| Formula | Symmetry | Case | Method | Remark | Specific surface energy [J m-2] |
|---|---|---|---|---|---|
| (001) Co$_4$LaB$_4$ surface | P4$_2$/n | 7.5 Å thick | HISS | doubtful: it includes the strain energy of another functional's geometry | 2.57 |